Calculated properties

pristine W(110), reaction HfCp(NMe2)3 → Hf(C5H5)(NMe2)2* + NMe2* (HfCp(NMe2)3 = (cyclopentadienyl)tris(dimethylamido)hafnium) at a full inhibitor layer of benzenethiol (bound by PhSH → C6H5* + S* + ½ H2; 2.0 per nm²), 1.48 nm² cell, gas at 10 Pa by transition-state theory on r2SCAN+rVV10 (remark: not checked against measurements; the inhibitors move aside, over an unknown barrier; the product can fall back, so it assumes a further step that takes 1 s; with estimated vibrations) → log₁₀ of the net reaction rate per surface site (s⁻¹) at 150 °C, side reactions ignored -26.5, log₁₀ of the net reaction rate per surface site (s⁻¹) at 250 °C, side reactions ignored -25.3, log₁₀ of the net reaction rate per surface site (s⁻¹) at 350 °C, side reactions ignored -24.4
bare TiN(100), reaction HCOOH → CHO2* + H* (by C-H scission, on the surface's metal atoms), 1.16 nm² cell, gas at 10 Pa by transition-state theory on optB88-vdW//r2SCAN+rVV10 (remark: r2SCAN+rVV10 missed its lab check on sticking probabilities; assumes that the H is carried off; with estimated vibrations) → log₁₀ of the net reaction rate per surface site (s⁻¹) at 150 °C, side reactions ignored -0.8, log₁₀ of the net reaction rate per surface site (s⁻¹) at 250 °C, side reactions ignored -0.5, log₁₀ of the net reaction rate per surface site (s⁻¹) at 350 °C, side reactions ignored -0.4, log₁₀ of the net reaction rate per surface site (s⁻¹) at 450 °C, side reactions ignored -0.3
amorphous Al2O3 with 7.2 OH per nm², reaction Mo(CO)6 → Mo(CO)5* + CO at a full inhibitor layer of trichloro(propyl)silane (bound by Si(nPr)Cl3 + H* → SiC3H7Cl2* + HCl; 2.7 per nm²), 1.11 nm² cell, gas at 10 Pa by transition-state theory on optB88-vdW//r2SCAN+rVV10 (remark: not checked against measurements; a higher saddle may lie on the way; one patch of a glass that a learned potential made; the slab has a lower form; with estimated vibrations) → log₁₀ of the net reaction rate per surface site (s⁻¹) at 150 °C, side reactions ignored -31.3, log₁₀ of the net reaction rate per surface site (s⁻¹) at 250 °C, side reactions ignored -25.4, log₁₀ of the net reaction rate per surface site (s⁻¹) at 350 °C, side reactions ignored -21.4
methylated amorphous SiO2 as a model for SiOCH, with 2.8 Si–CH3 nm⁻² and 1.4 OH nm⁻², reaction C2F3O2* + H2 → CF3COOH + H* at a full inhibitor layer of CF3COOH (bound by CF3COOH + OH* → C2O2F3* + H2O; 0.7 per nm²), 1.45 nm² cell, gas at 10 Pa by transition-state theory on rev-vdW-DF2//r2SCAN+rVV10 (remark: r2SCAN+rVV10 missed its lab check on layers' densities and losses; one patch of a glass that a learned potential made; the slab may have a lower form) → log₁₀ of the net reaction rate per surface site (s⁻¹) at 150 °C, side reactions ignored -18.7, log₁₀ of the net reaction rate per surface site (s⁻¹) at 250 °C, side reactions ignored -14.7, log₁₀ of the net reaction rate per surface site (s⁻¹) at 350 °C, side reactions ignored -12.0, log₁₀ of the net reaction rate per surface site (s⁻¹) at 450 °C, side reactions ignored -10.1
a-Si3N4 surface bearing 4.3 NH2 groups and 4.3 NH groups per nm², reaction [CH3O3S]* + Ru(tmm)(CO)3 → [CH3O3S]Ru(tmm)(CO)2* + CO (Ru(tmm)(CO)3 = tricarbonyl(trimethylenemethane)ruthenium) at a full inhibitor layer of methanesulfonic acid (bound by MeSO3H + NH2* → CH3SO3* + NH3; 3.4 per nm²), less one molecule per cell,, 1.16 nm² cell, gas at 10 Pa by transition-state theory on r2SCAN+rVV10 (remark: not checked against measurements; an unconfirmed saddle; its edge-sharing tetrahedra may be unusually reactive; one patch of a glass that a learned potential made; the slab has a lower form; with estimated vibrations) → log₁₀ of the net reaction rate per surface site (s⁻¹) at 150 °C, side reactions ignored -16.0, log₁₀ of the net reaction rate per surface site (s⁻¹) at 250 °C, side reactions ignored -13.0, log₁₀ of the net reaction rate per surface site (s⁻¹) at 350 °C, side reactions ignored -10.9
pristine Ru(0001), reaction [C2H2N3]H* + HfCp(NMe2)3 → [C2H2N3]Hf(C5H5)(NMe2)2* + HNMe2 (HfCp(NMe2)3 = (cyclopentadienyl)tris(dimethylamido)hafnium) at a full inhibitor layer of 1,2,4-triazole (bound by triazole → C2H3N3*; 3.8 per nm²), 1.57 nm² cell, gas at 10 Pa by transition-state theory on r2SCAN+rVV10 (remark: not checked against measurements; with estimated vibrations) → log₁₀ of the net reaction rate per surface site (s⁻¹) at 150 °C, side reactions ignored -14.9, log₁₀ of the net reaction rate per surface site (s⁻¹) at 250 °C, side reactions ignored -13.4, log₁₀ of the net reaction rate per surface site (s⁻¹) at 350 °C, side reactions ignored -12.3
hydroxylated monoclinic ZrO2 (-111) surface with a bridging OH density of 4.5 nm⁻², reaction O-H* + Ru(tmm)(CO)3 → O-Ru(CO)3(tmm·H)* (Ru(tmm)(CO)3 = tricarbonyl(trimethylenemethane)ruthenium) at a full inhibitor layer of 3-hexyne (bound by hexyne + H* → C6H11*; 3.0 per nm²), 1.33 nm² cell, gas at 10 Pa by transition-state theory on ωB97M-V//r2SCAN+rVV10 (remark: not checked against measurements; a higher saddle may lie on the way; the product can fall back, so it assumes a further step that takes 1 s; with estimated vibrations) → log₁₀ of the net reaction rate per surface site (s⁻¹) at 150 °C, side reactions ignored -42.9, log₁₀ of the net reaction rate per surface site (s⁻¹) at 250 °C, side reactions ignored -37.3, log₁₀ of the net reaction rate per surface site (s⁻¹) at 350 °C, side reactions ignored -33.5
pristine Cu(111), reaction EtOH → OEt* + H* (by O-H scission; EtOH = ethanol), 0.88 nm² cell, gas at 10 Pa by transition-state theory on r2SCAN+rVV10 (remark: this method missed its lab check on sticking probabilities; assumes that the H is carried off) → log₁₀ of the net reaction rate per surface site (s⁻¹) at 150 °C, side reactions ignored -3.1, log₁₀ of the net reaction rate per surface site (s⁻¹) at 250 °C, side reactions ignored -2.3, log₁₀ of the net reaction rate per surface site (s⁻¹) at 350 °C, side reactions ignored -1.7, log₁₀ of the net reaction rate per surface site (s⁻¹) at 450 °C, side reactions ignored -1.2
pristine Mo(110), reaction Ru(EtCp)2 → C14H17Ru* + H* (by C-H scission; Ru(EtCp)2 = bis(ethylcyclopentadienyl)ruthenium) at a full inhibitor layer of aniline (bound by aniline → C6H6N* + ½ H2; 2.6 per nm²), 1.54 nm² cell, gas at 10 Pa by transition-state theory on optB88-vdW//r2SCAN+rVV10 (remark: not checked against measurements; a product has no bond to the surface, and might desorb; an unconfirmed saddle; assumes that the H is carried off; other bonds change too; with estimated vibrations) → log₁₀ of the net reaction rate per surface site (s⁻¹) at 150 °C, side reactions ignored -19.0, log₁₀ of the net reaction rate per surface site (s⁻¹) at 250 °C, side reactions ignored -15.7, log₁₀ of the net reaction rate per surface site (s⁻¹) at 350 °C, side reactions ignored -13.4
amorphous TiO2 with 4.1 OH per nm², reaction [C2H3O2]* + Ru(tmm)(CO)3 → [C2H3O2]Ru(tmm)(CO)2* + CO (Ru(tmm)(CO)3 = tricarbonyl(trimethylenemethane)ruthenium) at a full inhibitor layer of acetic acid (bound by AcOH + OH* → C2H3O2* + H2O; 4.1 per nm²), 1.46 nm² cell, gas at 10 Pa by transition-state theory on optB88-vdW//r2SCAN+rVV10 (remark: not checked against measurements; an unconfirmed saddle; one patch of a glass that a learned potential made; with estimated vibrations) → log₁₀ of the net reaction rate per surface site (s⁻¹) at 150 °C, side reactions ignored -12.2, log₁₀ of the net reaction rate per surface site (s⁻¹) at 250 °C, side reactions ignored -10.1, log₁₀ of the net reaction rate per surface site (s⁻¹) at 350 °C, side reactions ignored -8.6
pristine Co(0001), reaction AlMe3 → AlMe2* + Me* (AlMe3 = trimethylaluminium), 0.84 nm² cell, gas at 10 Pa by transition-state theory on optB88-vdW//r2SCAN+rVV10 (remark: r2SCAN+rVV10 missed its lab check on sticking probabilities; a lower, reacted state exists; no saddle was found; the adsorbed molecule has a nearly broken bond; the product can fall back, so it assumes a further step that takes 1 s) → log₁₀ of the net reaction rate per surface site (s⁻¹) at 150 °C, side reactions ignored 4.4, log₁₀ of the net reaction rate per surface site (s⁻¹) at 250 °C, side reactions ignored 1.4, log₁₀ of the net reaction rate per surface site (s⁻¹) at 350 °C, side reactions ignored -0.9, log₁₀ of the net reaction rate per surface site (s⁻¹) at 450 °C, side reactions ignored -2.6
OH-terminated amorphous HfO2 (6.7 OH nm⁻²), reaction O-[C4H12NSi]* + HfCpCl3 → O-Hf(C5H5)Cl2* + [C4H12NSi]Cl (HfCpCl3 = trichloro(cyclopentadienyl)hafnium) at a full inhibitor layer of bis(dimethylamino)dimethylsilane (bound by SiMe2(NMe2)2 + H* → SiC4H12N* + C2H7N; 1.7 per nm²), 1.19 nm² cell, gas at 10 Pa by transition-state theory on ωB97M-V//r2SCAN+rVV10 (remark: not checked against measurements; an unconfirmed saddle; one patch of a glass that a learned potential made; with estimated vibrations) → log₁₀ of the net reaction rate per surface site (s⁻¹) at 150 °C, side reactions ignored -17.5, log₁₀ of the net reaction rate per surface site (s⁻¹) at 250 °C, side reactions ignored -14.6, log₁₀ of the net reaction rate per surface site (s⁻¹) at 350 °C, side reactions ignored -12.5
Cu native-oxide surrogate, Cu2O(100) with 5.6 bridging OH per square nanometer, reaction [C4H10O3P]* + Ru(tmm)(CO)3 → [C4H10O3P]Ru(tmm)(CO)2* + CO (Ru(tmm)(CO)3 = tricarbonyl(trimethylenemethane)ruthenium) at a full inhibitor layer of butylphosphonic acid (bound by BuPO3H2 + OH* → PC4H10O3* + H2O; 5.6 per nm²), less one molecule per cell,, 1.43 nm² cell, gas at 10 Pa by transition-state theory on r2SCAN+rVV10 (remark: not checked against measurements; from a constrained structure, not a true saddle; other bonds change too; the final products' energy is unknown; the reference layer relaxed to a lower form; with estimated vibrations) → log₁₀ of the net reaction rate per surface site (s⁻¹) at 150 °C, side reactions ignored -48.9, log₁₀ of the net reaction rate per surface site (s⁻¹) at 250 °C, side reactions ignored -39.8, log₁₀ of the net reaction rate per surface site (s⁻¹) at 350 °C, side reactions ignored -33.6